Computed values

Within r²SCAN, the (10-11) surface of La2PtAl6Si4 (space group R-3m) (ending in La over Al) is found to have a change in distance of the outermost La atoms from the slab midplane on relaxation of -0.21 Å.
The (001) face of Ir1 La4 S1 Se2 (space group #10) (top layer half a plane of Se, then La) was studied in r2SCAN+rVV10, where its change in distance of the outermost Se atoms from the slab midplane on relaxation equals -0.14 Å.
The (001) surface of ZrVGe (space group I4/mmm) (ending in Zr over Ge) was studied in r²SCAN, where its change in distance of the outermost Zr atoms from the slab midplane on relaxation equals -0.24 Å.
Within r²SCAN, the (010) face of Ag1 P1 S1 (space group #62) (top layer Ag1 P1 S1, then Ag1 P1 S1) is found to have a change in distance of the outermost Ag atoms from the slab midplane on relaxation of -0.52 Å, a change in distance of the outermost P atoms from the slab midplane on relaxation of -0.12 Å and a change in distance of the outermost S atoms from the slab midplane on relaxation of 0.21 Å.